DFT results

With r2SCAN, we obtain for ordered Rb0.5Li0.5NO3 in P-42_1m a formation enthalpy of -1.0 eV/atom. Calculations on ScPtZn2 in P4/mmm with r2SCAN yield a formation enthalpy of -0.6 eV/atom. Calculations on Zr3MoN5 in P-1 with r2SCAN+rVV10 yield a formation enthalpy of -1.6 eV/atom. With r2SCAN, we obtain for BaCdSb2 in P4_2/mmc a formation enthalpy of -0.6 eV/atom. Calculations on Na2NiTi6N9 in C2/m with r2SCAN yield a formation enthalpy of -1.4 eV/atom. With r2SCAN+rVV10, we obtain for Hg2SnGeAs4 in I-4 a formation enthalpy of 0.0 eV/atom. Calculations on Hf2SBr2 in P63/mmc with r2SCAN+D4 yield a formation enthalpy of -1.5 eV/atom. With r2SCAN+rVV10, we obtain for TiAuP in P3m1 a formation enthalpy of -0.6 eV/atom. Calculations on As2Te2Se in R-3m with r2SCAN+rVV10 yield a formation enthalpy of 0.0 eV/atom. Calculations on TiCF7 in P21 with r2SCAN+U+rVV10 yield a formation enthalpy of -2.8 eV/atom. With r2SCAN+rVV10, we obtain for CoMn2S3 in Cm a formation enthalpy of -0.9 eV/atom. Calculations on Sr3Co2O5Cl2 in Imm2 with r2SCAN+U+rVV10 yield a formation enthalpy of -2.3 eV/atom. Calculations on NaRh2NbO6 in R3 with r2SCAN yield a formation enthalpy of -1.8 eV/atom. Calculations on TlVF3 in P6_3mc with r2SCAN yield a formation enthalpy of -2.6 eV/atom. With r2SCAN+U, we obtain for Sr9LaNi5O20 in I4 a formation enthalpy of -2.3 eV/atom. With r2SCAN, we obtain for Mg13Sn3B7 in P-3 a formation enthalpy of -0.1 eV/atom. Calculations on Zr2TiO6 in P21/c with r2SCAN+rVV10 yield a formation enthalpy of -3.6 eV/atom. With r2SCAN, we obtain for Nb2MnBe2Al in Cmcm a formation enthalpy of -0.2 eV/atom. With r2SCAN, we obtain for Sr2CuFeN2 in P4_2/mnm a formation enthalpy of -0.5 eV/atom. Calculations on Ba2C3 in Cmce with r2SCAN yield a formation enthalpy of -0.1 eV/atom. With r2SCAN, we obtain for In2TaO5 in Immm a formation enthalpy of -2.1 eV/atom. Calculations on ZnVO3 in C2/c with r2SCAN+U yield a formation enthalpy of -2.1 eV/atom. With r2SCAN, we obtain for monoclinic Na3FeF6 a formation enthalpy of -2.9 eV/atom. Calculations on BiCu2InTe4 in P1 with r2SCAN+rVV10 yield a formation enthalpy of -0.2 eV/atom.